DFT results

Compound  Symmetry  Functional  Result
La$_2$Pd$_4$Zn$_3$Ga  No. 115  r2SCAN meta-GGA  calculated band gap 0.00 eV
Ti$_5$Se$_8$  No. 12  r2SCAN meta-GGA  elastic constant (C44) 44.5 GPa; elastic constant (C55) 41.4 GPa; elastic constant (C66) 46.8 GPa; elastic constant (C15) -1.0 GPa; elastic constant (C25) -10.0 GPa; elastic constant (C35) 4.0 GPa
Mg$_3$ReN$_4$  No. 31  r2SCAN meta-GGA  mean Bader basin volume (Mg) 5.4 Å³; mean Bader basin volume (Re) 13.2 Å³; mean Bader basin volume (N) 18.4 Å³
YCu4P2  P42/mnm  r2SCAN meta-GGA  field gradient Vzz (P) 3.85 ×10²¹ V/m²; field gradient's asymmetry (P) 0.93
Sr2MnCu3Ge4  P-4m2  r2SCAN meta-GGA  electrons per atom (filled shells, Ge 4p) 3.4; band centre from the Fermi level (filled shells, Ge 4p) -2.67 eV
Bi2OSe2  Ibam  r2SCAN meta-GGA  calculated least direct gap slope with log volume -1.10 eV
TlAc3Se2  Immm  HSE06 hybrid DFT  calculated band gap 0.00 eV
SrPd$_2$As$_2$  No. 129  r2SCAN meta-GGA  width of hyperbolic range 0.00 eV; mean interband ε2 from 800 to 2500 nm 38
α-LiFeO2-type lithium indate  -  r2SCAN meta-GGA  electrons per atom (filled shells, In 5s) 0.5; band centre from the valence band top (filled shells, In 5s) -4.66 eV; electrons per atom (filled shells, In 5p) 0.8; band centre from the valence band top (filled shells, In 5p) -2.94 eV; electrons per atom (filled shells, O 2p) 5.1; band centre from the valence band top (filled shells, O 2p) -1.74 eV
Ba$_2$LaNpO$_6$  No. 14  HSE06 hybrid DFT  calculated least direct gap 3.15 eV
Mg$_6$Pt$_5$Ag  No. 10  r2SCAN meta-GGA  states at the Fermi level 0.22 per eV per atom
RbNa(SH)$_2$  No. 87  r2SCAN meta-GGA  nearest neighbours (H–S) 1.35 Å; nearest neighbours (Na–S) 2.77 Å; nearest neighbours (Rb–S) 3.52 Å